First-principles data

1. amorphous InGaZnO4 (a-InGaZnO4), O atom (bonded to 2 In, 1 Ga and 1 Zn; 3.18 Å from the defect) at an O vacancy (charge +2; the missing O was bonded to 1 In, 1 Ga and 1 Zn; nearest metals In at 2.1 Å, Ga at 2.3 Å, Zn at 2.4 Å, In at 3.0 Å and In at 3.4 Å): DFT (r2SCAN) (remark: not checked against measurements; a learned potential made the glass; without the cell's charged background, about 0.2 eV higher per unit of positive charge; with the core hole its sign may differ) initial-state O 1s core-level shift (CLS) from the mean O binding energy in the defect-free film 0.87 eV, initial-state ΔBE(O 1s) vs. the same atom without the defect 0.32 eV